Calculated properties

formula; symmetry; system; theory; E(ε) − E(0) [meV atom⁻¹]; shear stress σ_s [GPa]
TiTaCoAl; Pmmm, orthorhombic; [001]–[100] shear strain: +2.25%; PET-OMat-S (machine-learned potential); 1.114; 1.033